## 2-atom Al cluster on a single sheet of h-BN, no reaction with the surface
rev-vdW-DF2 results
remark: the same calculation in r2SCAN+rVV10 missed its lab check
energy of the heaped or upright form less the flat-lying form: 0.29 eV

## Cu3/Al(111), no reaction with the surface
RPBE results
remark: the same calculation in r2SCAN+rVV10 missed its lab check
energy of the heaped or upright form less the flat-lying form: 1.02 eV

## Ag_2 cluster on the clean MgO(100) surface, no reaction with the surface
HSE06+D3(BJ)//r2SCAN+rVV10 results
remark: the same calculation in r2SCAN+rVV10 missed its lab check
energy of the heaped or upright form less the flat-lying form: -0.04 eV

## Cu_6 cluster on the clean AlN(10-10) surface, no reaction with the surface
PBEsol results
remark: the same calculation in r2SCAN+rVV10 missed its lab check; the flat form isn't level
energy of the heaped or upright form less the flat-lying form: 0.22 eV

## Mo_3 cluster on the clean GaN(10-10) surface, no reaction with the surface
rev-vdW-DF2 results
remark: the same calculation in r2SCAN+rVV10 missed its lab check; rests on an intact structure that is metastable against reacting with the surface
energy of the heaped or upright form less the flat-lying form: 0.99 eV

## W_3 supported on α-cristobalite SiO2(101) with Si-CH3 groups at a coverage of 4.9 nm⁻², no reaction with the surface
rev-vdW-DF2 results
remark: the same calculation in r2SCAN+rVV10 missed its lab check; rests on an intact structure that is metastable against reacting with the surface; the flat form isn't level
energy of the heaped or upright form less the flat-lying form: -0.41 eV

## Cu_6 cluster on monolayer MoS2, no reaction with the surface
PBEsol results
remark: the same calculation in r2SCAN+rVV10 missed its lab check
energy of the heaped or upright form less the flat-lying form: -0.31 eV

## Ir_3 cluster on monolayer WS2, no reaction with the surface
rev-vdW-DF2 results
remark: the same calculation in r2SCAN+rVV10 missed its lab check
energy of the heaped or upright form less the flat-lying form: -0.57 eV

## Al6/Ti(0001), no reaction with the surface
PBEsol results
remark: the same calculation in r2SCAN+rVV10 missed its lab check; a larger cell may hold a lower, longer shape; rests on an intact structure that is metastable against reacting with the surface; the program warned about an electronic state; the slab's magnetism may be an artefact
energy of the heaped or upright form less the flat-lying form: 0.44 eV

## 4-atom Ir cluster on TiN(111), with a full layer of O in the places of the next N, and H on one O in three, no reaction with the surface
r2SCAN+rVV10 results
remark: this method missed its lab check; a larger cell may hold a lower, longer shape; rests on an intact structure that is metastable against reacting with the surface; an idealized termination; the flat form isn't level
energy of the heaped or upright form less the flat-lying form: -0.82 eV

## Ti_6 on clean α-Al2O3(0001), no reaction with the surface
r2SCAN+rVV10 results
remark: this method missed its lab check; the program warned about an electronic state; the flat form isn't level
energy of the heaped or upright form less the flat-lying form: -0.01 eV

## Ti6 cluster adsorbed on the bare (100) surface of distorted cubic TaN, no reaction with the surface
r2SCAN+rVV10 results
remark: this method missed its lab check; a larger cell may hold a lower, longer shape; rests on an intact structure that is metastable against reacting with the surface; the slab's magnetism may be an artefact; a soft, vacancy-free slab, unlike the real crystal
energy of the heaped or upright form less the flat-lying form: 1.33 eV

## Au3/W(110), no reaction with the surface
PBEsol results
remark: the same calculation in r2SCAN+rVV10 missed its lab check
energy of the heaped or upright form less the flat-lying form: 1.21 eV

## Au5/Ag(111), no reaction with the surface
PBEsol results
remark: the same calculation in r2SCAN+rVV10 missed its lab check; a larger cell may hold a lower, longer shape
energy of the heaped or upright form less the flat-lying form: 0.36 eV

## supported Al_3 cluster on a graphene sheet, no reaction with the surface
rev-vdW-DF2 results
remark: the same calculation in r2SCAN+rVV10 missed its lab check
energy of the heaped or upright form less the flat-lying form: -0.05 eV

## clean m-HfO2(-111) surface with an adsorbed Ir_3 cluster, no reaction with the surface
rev-vdW-DF2 results
remark: the same calculation in r2SCAN+rVV10 missed its lab check; rests on an intact structure that is metastable against reacting with the surface
energy of the heaped or upright form less the flat-lying form: -0.82 eV